Ti4AuZnC2 (P-6m2), Si substitutional on C, 1 out of 8 by BEEF-vdW → near-Fermi-level density of states (DOS, window half-width ≈ 0.4 eV) 0.754 states/eV per atom
HfVGa (Imma), Ti substituting for V, 1 in 12 by optB88-vdW → near-Fermi-level density of states (DOS, window half-width ≈ 0.4 eV) 0.923 states/eV per atom
Rb2LiCrI6 (P-3m1) by r2SCAN+SOC → net spin moment 0.30 μ_B/atom
ordered AgInSe1.5S0.5 (Pc) by HSE12s (remark: doubtful: it includes the strain energy of another functional's geometry) → enthalpy of mixing ΔH_mix from the Pna21 end members AgInS2 and AgInSe2 0.625 meV per atom
K2ScBiTe4 (P2/m), Se substitutional on Te (next to 2 Bi, 3 K and 1 Sc), 1 out of 16 by r2SCAN → substitution energy -0.45 eV
Cu8In (I4/mmm) by r2SCAN → enthalpy of formation 0.02 eV per atom
Al2O3 (Pm), neutral O vacancy (site 3 of 9), 30-atom cell by DD-r2SCANH → computed largest eigenvalue gap in the neighborhood of the Fermi level 5.849 eV, computed energy of the lowest unoccupied state relative to the highest occupied state 5.849 eV; vs expt.: undoped Al2O3 (phase not stated): band gap 8.8 eV
LaNiAl4Ge2 (R-3m) by r2SCAN+rVV10 → enthalpy of formation -0.57 eV per atom
Na2FeSe2 (Ibam), Cu substitutional on Fe, 1 out of 6 by HSE06 (remark: not the ground state) → computed largest eigenvalue gap in the neighborhood of the Fermi level 1.852 eV, computed energy of the lowest unoccupied state relative to the highest occupied state 1.852 eV, total spin moment per cell 21 Bohr magnetons, maximum spin magnetic moment on a single atom 3.677 Bohr magnetons
MnGe2 (I4/mcm), Zn substitutional on Mn, 1 out of 8 by r2SCAN (remark: doubtful: the cells may differ in a second way, such as a distortion that only some of them made, so their differences needn't come from the stated change) → near-Fermi-level density of states (DOS, window half-width ≈ 0.4 eV) 0.396 states/eV per atom, spin polarization P close to the Fermi level -18.30 %, maximum spin magnetic moment on a single atom 3.380 Bohr magnetons
FeCoPt2 (Pmmm) by PBEsol → net spin moment 1.37 μ_B/atom
FeCo23Ni6Cu6 (P31m) by AM05 → near-Fermi-level density of states (DOS, window half-width ≈ 0.4 eV) 0.971 states/eV per atom, spin polarization P close to the Fermi level -59.09 %, maximum spin magnetic moment on a single atom 2.450 Bohr magnetons